Calculations on Rh replacing Ge (4-fold site) in gamma-germanium nitride (on 1 of 12 sublattice sites) with DFT-HSE06 (remark: doubtful: it includes the strain energy of another functional's geometry) yield a substitution energy of 4.0 eV. With DFT-r2SCAN, we obtain for Zr replacing Cd in cadmium cyanamide (CdCN2) in R-3m (on 1 of 8 sublattice sites) (remark: doubtful) a substitution energy of -1.1 eV. Calculations on Al replacing Ga in Pt2AgGa in P4/mmm (on 1 of 8 sublattice sites) with DFT-HSE06 yield a substitution energy of -1.0 eV. With DFT-HSE06, we obtain for In replacing Ge in tantalum digermanide (TaGe2) in P3212 (on 1 of 18 sublattice sites) a substitution energy of 0.9 eV. Calculations on Nb substituting for Mo (site 1 of 3) in Ta2Mo3C2N3 in P3m1 (1 in 12) with PET-OMat-S (machine-learned potential) yield a substitution energy of -0.8 eV. Calculations on Zn replacing Cu in Ba2CuO3 in Immm (on 1 of 5 sublattice sites) with AM05 (remark: doubtful: it includes the strain energy of another functional's geometry) yield a substitution energy of -0.9 eV. Calculations on C replacing N (site 1 of 3) in VW5N6 in P-6m2 (on 1 of 24 sublattice sites) with r2SCAN+D3(BJ)-ATM yield a substitution energy of -0.5 eV. With r2SCAN+rVV10, we obtain for a substitutional Te dopant in α-tin (on 1 of 32 sublattice sites) a substitution energy of 1.1 eV. With AM05, we obtain for Mg replacing Na (next to 8 Na) in ordered Na0.625Li0.375 in Im-3m (on 1 of 20 sublattice sites) (remark: doubtful: it includes the strain energy of another functional's geometry) a substitution energy of 0.4 eV. Calculations on Pb replacing Ga (site 2 of 4) in ordered Ga0.8Al0.2P0.6Sb0.4 in Cm (on 1 of 12 sublattice sites) with DFT (LDA) (remark: doubtful: it includes the strain energy of another functional's geometry) yield a substitution energy of 1.7 eV. With DFT-PBEsol, we obtain for In replacing Ga (5-fold site) in LaGa6 in P4/nbm (on 1 of 24 sublattice sites) a substitution energy of 0.5 eV. Calculations on Li replacing Mg in MgAs2 in I4122 (on 1 of 16 sublattice sites) with DFT-HSE06 (remark: doubtful: it includes the strain energy of another functional's geometry) yield a substitution energy of 1.3 eV.